- ZnSnSb₂(110) [I-42d]/CdTe(110) [F-43m] heterostructure: HSE06 (remark: not checked against measurements) valence band offset ΔEv (positive if lower in CdTe) 0.82 eV, conduction band offset ΔEc (positive if lower in CdTe) -0.11 eV